DFT results

According to r2SCAN, an O atom (of a hydroxyl; neighbours Zn at 1.90 Å (which has 4 O), Zn at 2.06 Å (4 O), In at 2.32 Å (6 O); H at 1.008 Å; 1.01 Å from the defect) at interstitial H (charge +1; as a hydroxyl; nearest metals Zn at 2.4 Å, Zn at 2.6 Å, Zn at 2.8 Å, Ga at 2.9 Å and In at 3.0 Å) in amorphous oxide with a metal composition of In:Ga:Zn = 1:1:2 (remark: not checked against measurements; a learned potential made the glass; includes a lasting rearrangement of the glass; without the cell's charged background, about 0.2 eV higher per unit of positive charge; with the core hole its sign may differ) has an O 1s XPS binding energy shift (initial-state approximation) referenced to the mean of all O sites in the defect-free film of 0.85 eV and an initial-state ΔBE(O 1s) vs. the same atom without the defect of 1.75 eV.
At the r2SCAN level, an O atom (bonded to 3 In and 1 Ga; 3.08 Å from the defect) at an O vacancy holding one H (charge -1; as H on metal; the missing O was bonded to 4 In; nearest metals In at 2.2 Å, In at 2.3 Å, In at 2.5 Å, In at 2.6 Å and Ga at 3.5 Å) in amorphous In-Ga-Zn oxide (In:Ga:Zn = 3:1:1) (remark: not checked against measurements; a learned potential made the glass; it may ionize in a larger cell; metals trap two of the electrons, and in HSE06 such forms are almost never as stable as charge +1; without the cell's charged background, about 0.2 eV higher per unit of positive charge; with the core hole its sign may differ) shows an O 1s XPS binding energy shift (initial-state approximation) referenced to the mean of all O sites in the defect-free film of 0.64 eV and an initial-state ΔBE(O 1s) vs. the same atom without the defect of 0.08 eV.
According to r2SCAN, an O atom (bonded to 3 Ga; 3.86 Å from the defect) at interstitial H (charge +1; as a hydroxyl; nearest metals Ga at 2.3 Å, Ga at 2.6 Å, Ga at 2.7 Å, Ga at 2.7 Å and Ga at 2.9 Å) in glassy Ga2O3 (remark: not checked against measurements; a learned potential made the glass; without the cell's charged background, about 0.2 eV higher per unit of positive charge; with the core hole its sign may differ) has an O 1s XPS binding energy shift (initial-state approximation) referenced to the mean of all O sites in the defect-free film of 0.16 eV and an initial-state ΔBE(O 1s) vs. the same atom without the defect of 0.26 eV.
According to r2SCAN, an O atom (bonded to 1 In, 1 Ga and 1 Zn; 2.77 Å from the defect) at interstitial H (charge +1; as a hydroxyl; nearest metals Zn at 2.5 Å, Zn at 2.6 Å, Ga at 3.3 Å, Zn at 3.4 Å and In at 3.4 Å) in amorphous InGaZnO4 with a low mass density of 5.24 g cm⁻³ (remark: not checked against measurements; a learned potential made the glass; includes a lasting rearrangement of the glass; without the cell's charged background, about 0.2 eV higher per unit of positive charge; with the core hole its sign may differ) has an O 1s XPS binding energy shift (initial-state approximation) referenced to the mean of all O sites in the defect-free film of -0.03 eV and an initial-state ΔBE(O 1s) vs. the same atom without the defect of 0.05 eV.
According to r2SCAN, an O atom (bonded to 2 In and 1 Ga; 2.84 Å from the defect) at an O vacancy (charge +2; the missing O was bonded to 1 In and 2 Ga; nearest metals Ga at 2.1 Å, Ga at 2.3 Å, In at 3.2 Å, In at 3.4 Å and Ga at 3.5 Å) in amorphous In-Ga-Zn oxide (In:Ga:Zn = 1:2:1) (remark: not checked against measurements; a learned potential made the glass; the structure isn't a minimum in HSE06; includes a lasting rearrangement of the glass; without the cell's charged background, about 0.2 eV higher per unit of positive charge; with the core hole its sign may differ) has an O 1s XPS binding energy shift (initial-state approximation) referenced to the mean of all O sites in the defect-free film of 0.04 eV and an initial-state ΔBE(O 1s) vs. the same atom without the defect of 0.27 eV.
At the r2SCAN level, an O atom (bonded to 1 In and 2 Zn; 2.95 Å from the defect) at interstitial H (charge -1; as a hydroxyl; nearest metals Zn at 2.5 Å, In at 2.6 Å, Zn at 2.9 Å, In at 2.9 Å and Zn at 3.4 Å) in amorphous oxide with a metal composition of In:Ga:Zn = 1:1:4 (remark: not checked against measurements; a learned potential made the glass; metals trap two of the electrons, and in HSE06 such forms are almost never as stable as charge +1; includes a lasting rearrangement of the glass; without the cell's charged background, about 0.2 eV higher per unit of positive charge; with the core hole its sign may differ) shows an O 1s XPS binding energy shift (initial-state approximation) referenced to the mean of all O sites in the defect-free film of 0.07 eV and an initial-state ΔBE(O 1s) vs. the same atom without the defect of 0.20 eV.
According to r2SCAN, an O atom (bonded to 2 In and 1 Zn; 1.73 Å from the defect) at interstitial H (charge -1; as a hydroxyl; nearest metals Zn at 2.5 Å, In at 2.8 Å, In at 3.0 Å, In at 3.1 Å and Zn at 3.2 Å) in amorphous oxide with a metal composition of In:Ga:Zn = 2:1:2 (remark: not checked against measurements; a learned potential made the glass; metals trap two of the electrons, and in HSE06 such forms are almost never as stable as charge +1; without the cell's charged background, about 0.2 eV higher per unit of positive charge; with the core hole its sign may differ) has an O 1s XPS binding energy shift (initial-state approximation) referenced to the mean of all O sites in the defect-free film of -0.32 eV and an initial-state ΔBE(O 1s) vs. the same atom without the defect of 0.16 eV.
At the r2SCAN level, an O atom (bonded to 1 In, 2 Ga and 1 Zn; 2.57 Å from the defect) at an O vacancy holding one H (charge +1; as H on metal; the missing O was bonded to 1 In, 2 Ga and 1 Zn; nearest metals Ga at 1.8 Å, Zn at 2.1 Å, Ga at 2.3 Å, In at 2.4 Å and Ga at 3.5 Å) in amorphous In-Ga-Zn oxide (In:Ga:Zn = 1:4:1) (remark: not checked against measurements; a learned potential made the glass; without the cell's charged background, about 0.2 eV higher per unit of positive charge; with the core hole its sign may differ) shows an O 1s XPS binding energy shift (initial-state approximation) referenced to the mean of all O sites in the defect-free film of 0.83 eV and an initial-state ΔBE(O 1s) vs. the same atom without the defect of 0.36 eV.
At the r2SCAN level, an O atom (bonded to 2 In and 1 Ga; 2.71 Å from the defect) at an O vacancy holding one H (charge +1; as H on metal; the missing O was bonded to 1 In, 2 Ga and 1 Zn; nearest metals Ga at 1.8 Å, Zn at 2.2 Å, In at 2.4 Å, Ga at 3.1 Å and Zn at 3.5 Å) in amorphous oxide with a metal composition of In:Ga:Zn = 2:3:1 (remark: not checked against measurements; a learned potential made the glass; includes a lasting rearrangement of the glass; without the cell's charged background, about 0.2 eV higher per unit of positive charge; with the core hole its sign may differ) shows an O 1s XPS binding energy shift (initial-state approximation) referenced to the mean of all O sites in the defect-free film of -0.06 eV and an initial-state ΔBE(O 1s) vs. the same atom without the defect of -0.04 eV.
At the r2SCAN level, an O atom (bonded to 2 In and 1 Zn; 3.87 Å from the defect) at interstitial H (charge -1; as H on metal; nearest metals In at 1.8 Å, In at 2.0 Å, Zn at 2.9 Å, Zn at 3.1 Å and In at 3.4 Å) in amorphous indium zinc oxide with an atomic In:Zn ratio of 2:1 (remark: not checked against measurements; a learned potential made the glass; usually not the lowest form at this charge; without the cell's charged background, about 0.2 eV higher per unit of positive charge; with the core hole its sign may differ) shows an O 1s XPS binding energy shift (initial-state approximation) referenced to the mean of all O sites in the defect-free film of -0.27 eV and an initial-state ΔBE(O 1s) vs. the same atom without the defect of -0.11 eV.
At the r2SCAN level, an O atom (bonded to 3 Ga; 3.25 Å from the defect) at an O vacancy holding one H (charge -1; as H on metal; the missing O was bonded to 3 Ga; nearest metals Ga at 1.4 Å, Ga at 1.9 Å, Ga at 2.0 Å, Ga at 3.2 Å and Ga at 3.5 Å) in amorphous indium gallium oxide with an atomic In:Ga ratio of 1:5 (remark: not checked against measurements; a learned potential made the glass; metals trap two of the electrons, and in HSE06 such forms are almost never as stable as charge +1; without the cell's charged background, about 0.2 eV higher per unit of positive charge; with the core hole its sign may differ) shows an O 1s XPS binding energy shift (initial-state approximation) referenced to the mean of all O sites in the defect-free film of -0.43 eV and an initial-state ΔBE(O 1s) vs. the same atom without the defect of -0.41 eV.
At the r2SCAN level, an O atom (bonded to 3 In and 1 Zn; 3.04 Å from the defect) at an O vacancy (charge +2; the missing O was bonded to 2 In and 1 Zn; nearest metals Zn at 1.9 Å, In at 1.9 Å, In at 2.3 Å, In at 3.1 Å and In at 3.2 Å) in amorphous In-Ga-Zn oxide (In:Ga:Zn = 4:1:1) (remark: not checked against measurements; a learned potential made the glass; without the cell's charged background, about 0.2 eV higher per unit of positive charge; with the core hole its sign may differ) shows an O 1s XPS binding energy shift (initial-state approximation) referenced to the mean of all O sites in the defect-free film of 0.76 eV and an initial-state ΔBE(O 1s) vs. the same atom without the defect of -0.17 eV.
At the r2SCAN level, an O atom (bonded to 3 In and 1 Zn; 2.70 Å from the defect) at an O vacancy (charge +2; the missing O was bonded to 2 In and 2 Zn; nearest metals In at 2.1 Å, Zn at 2.4 Å, In at 2.6 Å, Zn at 2.8 Å and Zn at 2.8 Å) in amorphous oxide with a metal composition of In:Ga:Zn = 5:1:3 (remark: not checked against measurements; a learned potential made the glass; includes a lasting rearrangement of the glass; without the cell's charged background, about 0.2 eV higher per unit of positive charge; with the core hole its sign may differ) shows an O 1s XPS binding energy shift (initial-state approximation) referenced to the mean of all O sites in the defect-free film of 0.37 eV and an initial-state ΔBE(O 1s) vs. the same atom without the defect of 0.28 eV.
At the r2SCAN level, an O atom (bonded to 3 In; 3.58 Å from the defect) at an O vacancy (charge +2; the missing O was bonded to 2 In and 2 Ga; nearest metals Ga at 2.3 Å, In at 2.4 Å, Ga at 2.4 Å, In at 2.4 Å and Ga at 3.3 Å) in amorphous indium gallium oxide with an atomic In:Ga ratio of 1:2 (remark: not checked against measurements; a learned potential made the glass; without the cell's charged background, about 0.2 eV higher per unit of positive charge; with the core hole its sign may differ) shows an O 1s XPS binding energy shift (initial-state approximation) referenced to the mean of all O sites in the defect-free film of -0.08 eV and an initial-state ΔBE(O 1s) vs. the same atom without the defect of 0.03 eV.
According to r2SCAN, an O atom (bonded to 1 Ga and 3 Zn; 2.78 Å from the defect) at an O vacancy holding two H (charge 0; as two H on metals; the missing O was bonded to 1 Ga and 3 Zn; nearest metals Ga at 1.8 Å, Zn at 2.1 Å, Zn at 2.2 Å, Zn at 3.1 Å and Zn at 3.2 Å) in amorphous gallium zinc oxide with an atomic Ga:Zn ratio of 1:2 (remark: not checked against measurements; a learned potential made the glass; includes a lasting rearrangement of the glass; with the core hole its sign may differ) has an O 1s XPS binding energy shift (initial-state approximation) referenced to the mean of all O sites in the defect-free film of 0.40 eV and an initial-state ΔBE(O 1s) vs. the same atom without the defect of -0.03 eV.
According to r2SCAN, an O atom (bonded to 3 Ga; 3.68 Å from the defect) at interstitial H (charge -1; as a hydroxyl; nearest metals Ga at 2.3 Å, Ga at 2.4 Å, Ga at 2.6 Å, Ga at 2.7 Å and Zn at 3.1 Å) in amorphous gallium zinc oxide with an atomic Ga:Zn ratio of 5:1 (remark: not checked against measurements; a learned potential made the glass; metals trap two of the electrons; without the cell's charged background, about 0.2 eV higher per unit of positive charge; with the core hole its sign may differ) has an O 1s XPS binding energy shift (initial-state approximation) referenced to the mean of all O sites in the defect-free film of 0.75 eV and an initial-state ΔBE(O 1s) vs. the same atom without the defect of 0.12 eV.